First-principles data

[PET-OMat-S (machine-learned potential)] Co2CrGaO6 (space group R3): elastic modulus C44 = 133.1 GPa, ν_VRH = 0.258, longitudinal sound speed in the polycrystalline material = 7.689 km s⁻¹, aggregate shear-wave velocity VS = 4.394 km s⁻¹, θD^el = 689.2 K
[MACE-MPA-0 (machine-learned potential)] Mn2Co3Sn (space group P-3m1, trigonal): elastic modulus C44 = 74.29 GPa, ν_VRH = 0.287, longitudinal sound speed in the polycrystalline material = 5.685 km s⁻¹, aggregate shear-wave velocity VS = 3.107 km s⁻¹, θD^el = 439.5 K
[PET-OMat-S (machine-learned potential)] Nb3CrAl2Si2 (space group P3m1, trigonal): elastic modulus C44 = 123.9 GPa, ν_VRH = 0.310, longitudinal sound speed in the polycrystalline material = 6.256 km s⁻¹, aggregate shear-wave velocity VS = 3.285 km s⁻¹, θD^el = 425.3 K
[BEEF-vdW] Pd3Al (space group Pm-3m, cubic): elastic modulus C44 = 77.67 GPa, ν_VRH = 0.352, longitudinal sound speed in the polycrystalline material = 4.776 km s⁻¹, aggregate shear-wave velocity VS = 2.281 km s⁻¹, θD^el = 308.4 K
[EAM (force field)] CoAgCu3 (space group R3m, rhombohedral): elastic modulus C44 = 25.53 GPa, ν_VRH = 0.384, longitudinal sound speed in the polycrystalline material = 4.230 km s⁻¹, aggregate shear-wave velocity VS = 1.837 km s⁻¹, θD^el = 262.1 K
[PET-OMat-S (machine-learned potential)] KCu4As3 (space group P4/mmm, tetragonal): elastic modulus C44 = 18.94 GPa, ν_VRH = 0.317, longitudinal sound speed in the polycrystalline material = 3.390 km s⁻¹, aggregate shear-wave velocity VS = 1.755 km s⁻¹, θD^el = 217.9 K
[PET-OMat-S (machine-learned potential)] GaBP2 (space group R3m): elastic modulus C44 = 61.35 GPa, ν_VRH = 0.227, theoretical Vickers hardness (Hv, empirical model) = 10.50 GPa, longitudinal sound speed in the polycrystalline material = 7.306 km s⁻¹, aggregate shear-wave velocity VS = 4.340 km s⁻¹, θD^el = 567.5 K
[PET-OMat-S (machine-learned potential)] WIr4Ag3 (space group I4/mmm, tetragonal): elastic modulus C44 = 88.29 GPa, ν_VRH = 0.321, longitudinal sound speed in the polycrystalline material = 4.250 km s⁻¹, aggregate shear-wave velocity VS = 2.183 km s⁻¹, θD^el = 290.4 K
[EAM (force field)] Fe2Co2Pd3 (space group R3m, rhombohedral): elastic modulus C44 = 48.49 GPa, ν_VRH = 0.356, longitudinal sound speed in the polycrystalline material = 4.946 km s⁻¹, aggregate shear-wave velocity VS = 2.336 km s⁻¹, θD^el = 332.7 K
[PET-OMAD-S (machine-learned potential)] Ca2Ag (space group I4/mcm, tetragonal): elastic modulus C44 = 15.68 GPa, ν_VRH = 0.270, longitudinal sound speed in the polycrystalline material = 3.810 km s⁻¹, aggregate shear-wave velocity VS = 2.138 km s⁻¹, θD^el = 229.1 K
[HSE06] MnNiS2O8 (space group P-3m1, trigonal): elastic modulus C44 = 28.64 GPa, max. atomic spin moment ms = 4.613 μB, ν_VRH = 0.325, longitudinal sound speed in the polycrystalline material = 6.434 km s⁻¹, aggregate shear-wave velocity VS = 3.273 km s⁻¹, θD^el = 482.1 K
[PET-OMat-S (machine-learned potential)] Lu2C (space group P-3m1, trigonal): elastic modulus C44 = 9.33 GPa, ν_VRH = 0.291
[PET-MAD-S 1.6 (machine-learned potential)] Ag2TiN2 (space group P-3m1, trigonal): elastic modulus C44 = 33.76 GPa, ν_VRH = 0.335, longitudinal sound speed in the polycrystalline material = 5.331 km s⁻¹, aggregate shear-wave velocity VS = 2.655 km s⁻¹, θD^el = 384.3 K
[PET-OMat-S (machine-learned potential)] Lu2FeGaC (space group P4/mmm): elastic modulus C44 = 54.43 GPa, ν_VRH = 0.249, longitudinal sound speed in the polycrystalline material = 4.558 km s⁻¹, aggregate shear-wave velocity VS = 2.635 km s⁻¹, θD^el = 339.8 K
[SevenNet-0 (machine-learned potential)] Zr3IrCoNiAl3 (space group P-6, hexagonal): elastic modulus C44 = 32.23 GPa, ν_VRH = 0.439, longitudinal sound speed in the polycrystalline material = 4.537 km s⁻¹, aggregate shear-wave velocity VS = 1.500 km s⁻¹, θD^el = 199.2 K
[SevenNet-0 (machine-learned potential)] Ca2Cu2BiSb (space group P-4m2): elastic modulus C44 = 14.61 GPa, ν_VRH = 0.338, longitudinal sound speed in the polycrystalline material = 3.400 km s⁻¹, aggregate shear-wave velocity VS = 1.681 km s⁻¹, θD^el = 193.9 K